The (10-10) face of NbTa3C4 (#187) was studied in r²SCAN, where its surface energy equals 2.54 J/m2.

The (331) face of Ir7Ru (#225) was studied in r²SCAN, where its surface energy equals 3.00 J/m2.

Within r²SCAN, the (100) face of CoCu16La7O32 (#1) is found to have a surface energy of 1.15 J/m2.

The (001) face of NdNaO2 (#141) was studied in r²SCAN, where its surface energy equals 0.70 J/m2.

The (510) surface of Cd5SeS4 (Cmc21) was studied in r²SCAN+rVV10, where its surface energy equals 0.51 J/m2.

Within r²SCAN, the (111) face of AlCo2Ge (#225) is found to have a surface energy of 1.85 J/m2.

Within r²SCAN, the (110) face of Al8In7Zn8BiO32 (#12) is found to have a surface energy of 1.29 J/m2.

The (116) surface of TbMn2Si2 (I4/mmm) was studied in r²SCAN, where its surface energy equals 1.59 J/m2.

Within r²SCAN+rVV10, the (001) face of SnLi2S3 (#15) is found to have a surface energy of 0.59 J/m2.

Within r²SCAN, the (210) face of Bi2Ba5O2 (#123) is found to have a surface energy of 0.49 J/m2.

Within r²SCAN, the (210) face of Ga2CoCr (#225) is found to have a surface energy of 1.50 J/m2.

The (110) face of Ga2Cu2Te3Se (#5) was studied in r²SCAN, where its surface energy equals 0.41 J/m2.

Within r²SCAN, the (001) face of Al2CaSe4 (#70) (remark: may be polar) is found to have a surface energy of 0.92 J/m2.

The (102) face of GaAg16B15Se32 (#82) was studied in r²SCAN, where its surface energy equals 0.27 J/m2.

Within r²SCAN, the (21-31) face of Ir2RuSi2 (#187) (remark: perhaps lowered by a distortion) is found to have a surface energy of 1.28 J/m2.

The (131) face of Nb5B6 (#65) was studied in r²SCAN, where its surface energy equals 2.90 J/m2.